Crystal; Case; Functional; Remark; (0/-1) charge transition level above the VBM of amorphous Si3N4 [eV]
O interstitial defect near the interface between SiO2 and the underlying Si3N4; 5.8 Å into the amorphous SiO2 from interface 1, bonded to 1 O + 1 Si at charge 0, bonded to 2 Si at charge -2; TASK; "one site in one model; a metastable level in HSE06; its depth differs with its charge; the same calculation in HSE06 missed its lab check"; 0.29